First-principles data

At the TASK level, Si-on-Ga substitutional defect near the amorphous HfO2/amorphous InGa3Zn2O8 heterointerface (3.0 Å into the amorphous InGa3Zn2O8 from interface 1) (remark: one site in one model; shallow levels aren't counted) shows a stable charge q between the valence and conduction band edges of a-InGa3Zn2O8 of 1 e.